## ordered Mg₀.₅Cd₀.₅O in #33
HSE results
calculated VBM–CBM gap: 2.9 eV

## ordered Mg₀.₂₅Cd₀.₂₅Zn₀.₅Te in #82
TASK results
calculated VBM–CBM gap: 2.8 eV

## NaTbSe2 in R-3m
DD-r²SCANH results
remark: 4f levels left out
calculated VBM–CBM gap: 3.2 eV

## ScTe₂ in #71
HSE06 with spin-orbit coupling results
calculated VBM–CBM gap: 0.0 eV

## LuSb₃O₆ in #148
HSE results
calculated VBM–CBM gap: 3.6 eV

## Mn2CoAl in Fm-3m
r²SCAN results
calculated VBM–CBM gap: 0.0 eV

## TlIn3S5 in C2/m
HSE results
calculated VBM–CBM gap: 2.5 eV

## CsH2PO3 in P21/c
an optimally tuned hybrid with spin-orbit coupling results
calculated VBM–CBM gap: 10.1 eV